Computed values

HSE06 + Boltzmann transport with a constant mean free path gives the titanium rhenium silicide TiReSi [P-62m, #189] (cell and coordinates from the r²SCAN meta-GGA) (remark: the same calculation in r2SCAN missed its lab check; so anisotropic that a polycrystal's value can lie far from the mean) a n_H(295 K) from the magnitude of the mean Hall coefficient of 0.545 ×10²² cm⁻³ and a μ_H/λ at 295 K (mean free path λ in nm) of 3.13 cm²/(V s).
r2SCAN+SOC + Boltzmann transport with a constant mean free path predicts that Ir4Si5 [P21/m] (r2SCAN structure, axes b < a < c) (remark: the same calculation in r2SCAN missed its lab check; so anisotropic that a polycrystal's value can lie far from the mean) has a n_H(295 K) from the magnitude of the mean Hall coefficient of 1.39 ×10²² cm⁻³ and a μ_H/λ at 295 K (mean free path λ in nm) of 1.54 cm²/(V s).
LAK + Boltzmann transport with a constant mean free path gives the scandium rhodium phosphide ScRh6P4 [P-6, #174] (cell and coordinates from the r²SCAN meta-GGA) (remark: the same calculation in r2SCAN missed its lab check; so anisotropic that a polycrystal's value can lie far from the mean) a n_H(295 K) from the magnitude of the mean Hall coefficient of 2.80 ×10²² cm⁻³ and a μ_H/λ at 295 K (mean free path λ in nm) of 0.694 cm²/(V s).
PBEsol + Boltzmann transport with a constant mean free path gives the calcium nickel germanide Ca4Ni4Ge3 [Cmcm, #63] (r2SCAN-optimized geometry with lattice parameters a < b < c) (remark: the same calculation in r2SCAN missed its lab check; so anisotropic that a polycrystal's value can lie far from the mean) a n_H(295 K) from the magnitude of the mean Hall coefficient of 1.27 ×10²² cm⁻³ and a μ_H/λ at 295 K (mean free path λ in nm) of 2.34 cm²/(V s).
r2SCAN + Boltzmann transport with a constant mean free path gives rock-salt TaC [Fm-3m] (r2SCAN structure) (remark: this method missed its lab check) a n_H(295 K) from the magnitude of the mean Hall coefficient of 6.49 ×10²² cm⁻³ and a μ_H/λ at 295 K (mean free path λ in nm) of 1.38 cm²/(V s).
HSE06 + Boltzmann transport with a constant mean free path gives intermetallic LaRhIn [P-62m, #189] (cell and coordinates from the r²SCAN meta-GGA) (remark: the same calculation in r2SCAN missed its lab check) a n_H(295 K) from the magnitude of the mean Hall coefficient of 6.07 ×10²² cm⁻³ and a μ_H/λ at 295 K (mean free path λ in nm) of 0.573 cm²/(V s).
LAK + Boltzmann transport with a constant mean free path predicts that LaIrIn5 [P4/mmm] (r2SCAN structure) (remark: the same calculation in r2SCAN missed its lab check) has a n_H(295 K) from the magnitude of the mean Hall coefficient of 5.30 ×10²² cm⁻³ and a μ_H/λ at 295 K (mean free path λ in nm) of 0.622 cm²/(V s).
r2SCAN + Boltzmann transport with a constant mean free path gives YAl [Pm-3m] (r2SCAN structure) (remark: this method missed its lab check) a n_H(295 K) from the magnitude of the mean Hall coefficient of 1.44 ×10²² cm⁻³ and a μ_H/λ at 295 K (mean free path λ in nm) of 1.89 cm²/(V s).
LAK + Boltzmann transport with a constant mean free path predicts that intermetallic Lu3Ni8Al [P63/mmc, #194] (cell and coordinates from the r²SCAN meta-GGA) (remark: the same calculation in r2SCAN missed its lab check) has a n_H(295 K) from the magnitude of the mean Hall coefficient of 2.37 ×10²² cm⁻³ and a μ_H/λ at 295 K (mean free path λ in nm) of 1.40 cm²/(V s).
HSE06 + Boltzmann transport with a constant mean free path predicts that the scandium ruthenium phosphide Sc2Ru12P7 [P-6, #174] (cell and coordinates from the r²SCAN meta-GGA) (remark: the same calculation in r2SCAN missed its lab check; so anisotropic that a polycrystal's value can lie far from the mean) has a n_H(295 K) from the magnitude of the mean Hall coefficient of 0.801 ×10²² cm⁻³ and a μ_H/λ at 295 K (mean free path λ in nm) of 2.54 cm²/(V s).
LAK + Boltzmann transport with a constant mean free path gives intermetallic LaPdCd2 [Cmcm, #63] (r²SCAN meta-GGA geometry, axes labelled b, c, a from longest to shortest) (remark: the same calculation in r2SCAN missed its lab check; so anisotropic that a polycrystal's value can lie far from the mean) a n_H(295 K) from the magnitude of the mean Hall coefficient of 1.86 ×10²² cm⁻³ and a μ_H/λ at 295 K (mean free path λ in nm) of 1.48 cm²/(V s).
r2SCAN + Boltzmann transport with a constant mean free path gives the lithium platinum boride LiPt3B [P-62m, #189] (cell and coordinates from the r²SCAN meta-GGA) (remark: this method missed its lab check; the bands' parts of the mean Hall coefficient nearly cancel, so unequal scattering could change even its sign; so anisotropic that a polycrystal's value can lie far from the mean) a n_H(295 K) from the magnitude of the mean Hall coefficient of 19.0 ×10²² cm⁻³ and a μ_H/λ at 295 K (mean free path λ in nm) of 0.252 cm²/(V s).
HSE06 + Boltzmann transport with a constant mean free path predicts that the zirconium copper phosphide Zr4CuP [P4/mcc, #124] (cell and coordinates from the r²SCAN meta-GGA) (remark: the same calculation in r2SCAN missed its lab check) has a n_H(295 K) from the magnitude of the mean Hall coefficient of 3.89 ×10²² cm⁻³ and a μ_H/λ at 295 K (mean free path λ in nm) of 0.876 cm²/(V s).
HSE06 + Boltzmann transport with a constant mean free path predicts that D03 Cu3Al (cell and coordinates from the r²SCAN meta-GGA) (remark: the same calculation in r2SCAN missed its lab check; the lattice has imaginary phonons at 295 K in one or more functionals) has a n_H(295 K) from the magnitude of the mean Hall coefficient of 13.0 ×10²² cm⁻³ and a μ_H/λ at 295 K (mean free path λ in nm) of 0.677 cm²/(V s).
HSE06 + Boltzmann transport with a constant mean free path gives intermetallic Sr2Pb3 [P4/mbm, #127] (cell and coordinates from the r²SCAN meta-GGA) (remark: the same calculation in r2SCAN missed its lab check) a n_H(295 K) from the magnitude of the mean Hall coefficient of 1.48 ×10²² cm⁻³ and a μ_H/λ at 295 K (mean free path λ in nm) of 1.96 cm²/(V s).
HSE06 + Boltzmann transport with a constant mean free path gives intermetallic BaIr2In9 [P6/mmm, #191] (cell and coordinates from the r²SCAN meta-GGA) (remark: the same calculation in r2SCAN missed its lab check) a n_H(295 K) from the magnitude of the mean Hall coefficient of 0.540 ×10²² cm⁻³ and a μ_H/λ at 295 K (mean free path λ in nm) of 2.69 cm²/(V s).
r2SCAN + Boltzmann transport with a constant mean free path gives intermetallic Nb3Ga2 [P4/mbm, #127] (cell and coordinates from the r²SCAN meta-GGA) (remark: this method missed its lab check; so anisotropic that a polycrystal's value can lie far from the mean) a n_H(295 K) from the magnitude of the mean Hall coefficient of 2.15 ×10²² cm⁻³ and a μ_H/λ at 295 K (mean free path λ in nm) of 1.62 cm²/(V s).
LAK + Boltzmann transport with a constant mean free path gives CrB-type NiB (r²SCAN meta-GGA geometry, axes labelled b, c, a from longest to shortest) (remark: the same calculation in r2SCAN missed its lab check) a n_H(295 K) from the magnitude of the mean Hall coefficient of 4.17 ×10²² cm⁻³ and a μ_H/λ at 295 K (mean free path λ in nm) of 1.37 cm²/(V s).
r2SCAN+SOC + Boltzmann transport with a constant mean free path gives ThCr2Si2-type LaPd2As2 (cell and coordinates from the r²SCAN meta-GGA) (remark: the same calculation in r2SCAN missed its lab check) a n_H(295 K) from the magnitude of the mean Hall coefficient of 1.83 ×10²² cm⁻³ and a μ_H/λ at 295 K (mean free path λ in nm) of 1.80 cm²/(V s).
r2SCAN+SOC + Boltzmann transport with a constant mean free path gives SrPdGa3 [Cmcm] (r2SCAN structure, axes c < a < b) (remark: the same calculation in r2SCAN missed its lab check) a n_H(295 K) from the magnitude of the mean Hall coefficient of 3.63 ×10²² cm⁻³ and a μ_H/λ at 295 K (mean free path λ in nm) of 0.794 cm²/(V s).
HSE06 + Boltzmann transport with a constant mean free path predicts that intermetallic ZrRhSn [P-62m, #189] (cell and coordinates from the r²SCAN meta-GGA) (remark: the same calculation in r2SCAN missed its lab check; so anisotropic that a polycrystal's value can lie far from the mean; numerically unsure, as it hardly conducts in one direction) has a n_H(295 K) from the magnitude of the mean Hall coefficient of 0.237 ×10²² cm⁻³.
r2SCAN+SOC + Boltzmann transport with a constant mean free path predicts that intermetallic CaPdSn [Pnma, #62] (r2SCAN-optimized geometry with lattice parameters b < a < c) (remark: the same calculation in r2SCAN missed its lab check) has a n_H(295 K) from the magnitude of the mean Hall coefficient of 2.47 ×10²² cm⁻³ and a μ_H/λ at 295 K (mean free path λ in nm) of 1.22 cm²/(V s).
r2SCAN + Boltzmann transport with a constant mean free path predicts that LuCu5 [F-43m] (r2SCAN structure) (remark: this method missed its lab check; the bands' parts of the mean Hall coefficient nearly cancel, so unequal scattering could change even its sign) has a n_H(295 K) from the magnitude of the mean Hall coefficient of 8.57 ×10²² cm⁻³ and a μ_H/λ at 295 K (mean free path λ in nm) of 0.549 cm²/(V s).
PBEsol + Boltzmann transport with a constant mean free path gives β-LuAlB4 (crystal structure from r2SCAN, cell edges c, a, b in order of increasing length) (remark: the same calculation in r2SCAN missed its lab check; so anisotropic that a polycrystal's value can lie far from the mean) a n_H(295 K) from the magnitude of the mean Hall coefficient of 6.54 ×10²² cm⁻³ and a μ_H/λ at 295 K (mean free path λ in nm) of 0.438 cm²/(V s).